## Pt3 S1 Se7 Ti1 (Pm), neutral selenium vacancy (site 1 of 7), 24-atom supercell
rev-vdW-DF2 results
density of states within about 0.4 eV of the Fermi level: 0.296 states/eV per atom

## Be4 Cd1 Cu1 (F-43m), neutral copper vacancy, 24-atom supercell
DFT (r2SCAN) results
remark: doubtful
density of states within about 0.4 eV of the Fermi level: 0.141 states/eV per atom